Computed values

Task: estimate the DFT (r2SCAN) result for La2LuScO6 [P3m1] (remark: doubtful).
Answer: mh* (harmonic average over directions) 2.337 m0

Q: What does SevenNet-0 (machine-learned potential) give for the neutral V_C defect (next to 1 Si and 3 Ta) in TaSiC2 [P63mc, #186] (32-atom simulation cell, with respect to the elemental phases)?
A: The defect formation energy is 1.93 eV.